First-principles data

With BLYP, we obtain for Tl3GaAlSb5 (space group Imm2) (-0.8% biaxial strain in the (010) plane) a density of states within about 0.2 eV of the Fermi energy of 0.060 states/eV per atom.
Calculations on O (oxygen) (space group P4<sub>2</sub>/mnm, No. 136) (at p = 3 GPa) with HSE06+D3 yield a magnetic moment of 1.00 μ_B/atom.